crystal  method  remark  result
Pnma Cr3C(010) on P63mc CdSe(10-10)  r²SCAN+rVV10  this method failed a lab check: work of separation  ideal work of separation (W_sep) 2.27 J/m²
bcc Mo(100) on top of rutile RuO2(110)  r²SCAN+rVV10  -  ideal work of separation (W_sep) 5.21 J/m²; shortest interatomic distance across the interface 2.02 Å; interfacial contact potential -1.59 eV
Fm-3m MgS(100) on Cmc21 Ca3Ti2O7(100)  r²SCAN+rVV10  -  ideal work of separation (W_sep) 1.69 J/m²; shortest interatomic distance across the interface 2.12 Å; interfacial dipole shift 2.44 eV
orthorhombic BaSi2O5(100) on top of cubic Li2Te(111)  r²SCAN+rVV10  -  ideal work of separation (W_sep) 0.860 J/m²; shortest interatomic distance across the interface 1.83 Å; interfacial dipole shift -1.47 eV
C15 MgCu2(110) on top of cubic AlAs(110)  r²SCAN+rVV10  this method failed a lab check: work of separation  ideal work of separation (W_sep) 1.70 J/m²
rhombohedral Ni3Se2(10-11) on top of cubic BaS(100)  r²SCAN+rVV10  this method failed a lab check: work of separation  ideal work of separation (W_sep) 0.629 J/m²
fcc Rh(111) on top of rhombohedral CsICl2(01-12), lattice match 2  r²SCAN+rVV10  this method failed a lab check: work of separation  ideal work of separation (W_sep) 1.41 J/m²
cubic V3Ge(110) on top of cubic ZnSe(110)  r²SCAN+rVV10  this method failed a lab check: work of separation  ideal work of separation (W_sep) 2.54 J/m²
α-Al(111) on top of orthorhombic FeAl6(001)  r²SCAN+rVV10  -  ideal work of separation (W_sep) 1.86 J/m²; shortest interatomic distance across the interface 2.38 Å; interfacial contact potential -0.372 eV
orthorhombic SiS2(010) on top of tetragonal AgLaOS(001)  r²SCAN+rVV10  -  ideal work of separation (W_sep) 0.454 J/m²; shortest interatomic distance across the interface 2.52 Å; interfacial dipole shift -0.823 eV
fcc Rh(110) on top of monoclinic Sr2B2O5(001)  r²SCAN+rVV10  this method failed a lab check: work of separation  ideal work of separation (W_sep) 1.60 J/m²
orthorhombic Cu2SnTe3(010) on top of rhombohedral CaCN2(01-12)  r²SCAN+rVV10  this method failed a lab check: work of separation  ideal work of separation (W_sep) 0.328 J/m²